DFT results

AgSn2Sb3 (Cc), (13-1) surface / DFT-r2SCAN / specific surface energy: 0.4 J m⁻²
La₈Ir₂₄Ga₁₅Bi intermetallic (Cmm2), (0 2 1) surface plane / DFT-r2SCAN / specific surface energy: 1.6 J m⁻²
SrSm2FeS5 (I4/mcm), (101) surface / DFT-r2SCAN / specific surface energy: 0.7 J m⁻²
Y₃Al intermetallic (Pm3̄m), (1 1 1) surface plane / DFT-r2SCAN / specific surface energy: 1.0 J m⁻²
(0 1 0)-oriented AlZnAsSe surface (Pmn2₁) / DFT-r2SCAN / specific surface energy: 0.4 J m⁻²
Sc₂CuAu intermetallic (P4/mmm), (1 1 1) surface plane / r²SCAN+rVV10 / specific surface energy: 1.5 J m⁻²
CaZrO₃ (calcium zirconium oxide) (R3c), (112̄6) surface plane / DFT-r2SCAN / specific surface energy: 1.5 J m⁻²
Ir₃Sn₄ intermetallic (Pnma), (1 0 1) surface plane / DFT-PBEsol / specific surface energy: 1.0 J m⁻²
Tl₃GdBr₆ (thallium gadolinium bromide) (C2), (2 2 1̄) surface plane / r²SCAN+rVV10 / specific surface energy: 0.2 J m⁻²
(1 0 0)-oriented BaLaCuO₅B surface (P4bm) / DFT-r2SCAN (remark: may be polar) / specific surface energy: 1.6 J m⁻²
Na₂Mg₂O₃ (sodium magnesium oxide) (P2₁/c), (0 1 1) surface plane / DFT-r2SCAN / specific surface energy: 1.1 J m⁻²
(1 0 0)-oriented ordered Hg₀.₂₅Zn₀.₇₅Se surface (Pmn2₁) / r²SCAN+rVV10 / specific surface energy: 0.4 J m⁻²
SrCrO4 (I41/a), (213) surface, no spin / DFT-r2SCAN / specific surface energy: 0.5 J m⁻²
(1 1 0)-oriented ordered Cd₀.₈₇₅Zn₀.₁₂₅Te surface (F4̄3m) / DFT-r2SCAN / specific surface energy: 0.3 J m⁻²
Co₄Ni intermetallic (I4/m), (1 2 0) surface plane / DFT-r2SCAN / specific surface energy: 2.6 J m⁻²
AgCu₂TaSe₄ (silver copper tantalum selenide) (P4̄2m), (1 0 3) surface plane / DFT-r2SCAN (remark: may be polar) / specific surface energy: 0.5 J m⁻²